crystal, symmetry, method, result
ScPS2, No. 8, GGA-PBEsol, bulk modulus 28 GPa
LaLu3Ag4O4, No. 107, r²SCAN, density 8.743 g/cm³; mean distance to the nearest neighbour 2.407 Å; lattice constant a 5.443 Å; lattice constant c 14.87 Å; mean distance from La to its 4 nearest neighbours 2.374 Å; mean distance from Lu to its 4 nearest neighbours 2.175 Å